First-principles data

Q: What does r²SCAN+rVV10 give for an unsupported (101̄1) film of hexagonal (P-3m1) La₂O₃, 6 cation layers thick (indexed on a 3.9 × 3.9 × 6.1 Å cell, 2×1 cell, with 3 H2O taken up on each face per 55 Å² cell) (remark: not checked against measurements)?
A: The avg. M–OH bond length (surface OH, bound to 3 cations) is 2.55 Å, the average Bader charge on surface OH groups coordinated to 3 metal atoms is -0.77 e, the avg. M–OH bond length (surface OH, bound to 4 cations) is 2.65 Å and the average Bader charge on surface OH groups coordinated to 4 metal atoms is -0.77 e.